* AlGaO3 (space group No. 33), Mg at the Al position (Mg_{Al}), site at 0.19 0.16 0.41, multiplicity 4, Wyckoff letter a: r2SCAN with HSE06 band edges (remark: further charges may be stable) zero phonon line (electron capture at charge 0) 3.42 eV, relaxation energy (electron capture at charge 0) 1.45 eV, mean phonon energy (electron capture at charge 0) 66 meV, lower bound on the Huang Rhys factor (electron capture at charge 0) 22.0, classical barrier to nonradiative capture (electron capture at charge 0) 0.66 eV, emission peak if radiative (electron capture at charge 0) 1.96 eV
* (110)-oriented delta-Ga3Ni5 surface, terminated by Ni over Ga: DFT-r2SCAN work function 4.55 eV
* CuGa6Sb7Te8Cl24 (space group P-1): r2SCAN+rVV10 theoretical least direct gap with spin-orbit coupling 1.02 eV
* BaMoO6Se (space group No. 14), self-localized hole: DFT-r2SCAN trapping energy 0.75 eV, level above valence band 2.06 eV, distortion energy 1.31 eV
* LiCaYBr6 (space group P-31c), Li on Ca's site, in the growth that favours it most: r2SCAN+rVV10 with HSE06 band edges (remark: further charges may be stable) formation energy with Fermi level at valence band top (charge +1) 1.79 eV, formation energy with Fermi level at valence band top (charge 0) 1.62 eV, formation energy with Fermi level at valence band top (charge -1) 2.76 eV
* hafnium silicate (HfSiO4) (space group No. 141), N at the O position neighboring P at the Si position (N_{O}–P_{Si}): DFT-r2SCAN binding energy (positive if they attract) (N_O(+1) + P_Si(+1) → N_O–P_Si(+2)) -0.37 eV, binding energy (positive if they attract) (N_O(0) + P_Si(+1) → N_O–P_Si(+1)) 0.27 eV, binding energy (positive if they attract) (N_O(-1) + P_Si(+1) → N_O–P_Si(0)) 1.14 eV, binding energy (positive if they attract) (N_O(-1) + P_Si(-1) → N_O–P_Si(-2)) 0.23 eV
* monoclinic HfO2 (space group P21/c), C on O's site next to Y on Hf's site: DFT-r2SCAN binding energy (positive if they attract) (C_O(+4) + Y_Hf(-1) → C_O–Y_Hf(+3)) 1.10 eV, binding energy (positive if they attract) (C_O(+3) + Y_Hf(-1) → C_O–Y_Hf(+2)) 1.05 eV, binding energy (positive if they attract) (C_O(+1) + Y_Hf(-1) → C_O–Y_Hf(0)) 0.57 eV, binding energy (positive if they attract) (C_O(-1) + Y_Hf(-1) → C_O–Y_Hf(-2)) -0.23 eV, binding energy (positive if they attract) (C_O(-2) + Y_Hf(-1) → C_O–Y_Hf(-3)) -0.89 eV
* (010)-oriented Sr2AgAs2O8 surface (space group No. 12), terminated by a half-occupied layer of O over Sr2AgAs2O4, from the bulk band edges: DFT-r2SCAN ionization energy 6.82 eV